Calculated properties

compound; space group; system; method; volume [Å^3/atom]
Sc0.625Bi0.375VO4; I41/amd; random substitutional alloy; r2SCAN meta-GGA; 12.7
Ca3IrO6; R-3; -; r2SCAN meta-GGA; 13.8
BiPaS4; C2/m; -; r2SCAN+rVV10; 27.2
Ba5Nb3TaO15; P-3m1; random alloy; r2SCAN meta-GGA; 14.4
Ti0.875V0.125O2; Pbca; random substitutional alloy; r2SCAN meta-GGA; 10.7
TaTeS; P21/m; -; r2SCAN+rVV10; 23.3
ZnTi0.375Ge0.625O3; R-3; random alloy; r2SCAN meta-GGA; 10.0
Be0.75Zn0.25SiN2; Pna21; random substitutional alloy; r2SCAN meta-GGA; 8.8
ZrSe1.5S1.5; P21/m; random substitutional alloy; r2SCAN+rVV10; 22.6
TiNi0.5Cu0.5Si; Pnma; random alloy; r2SCAN meta-GGA; 13.3
Ca0.25Sr0.75Rh2Ge2; I4/mmm; random alloy; r2SCAN meta-GGA; 18.8
SrW0.75Cr0.25O4; I41/a; random substitutional alloy; r2SCAN meta-GGA; 14.5
TaNiP; Pnma; -; r2SCAN meta-GGA; 12.7
Ti4CN; P21/c; -; r2SCAN meta-GGA; 12.7
Hf1.5Ti1.5Ni20B6; Fm-3m; random alloy; r2SCAN meta-GGA; 10.0
La(Ru0.25Pt0.75)2; Fd-3m; random substitutional alloy; r2SCAN meta-GGA; 19.6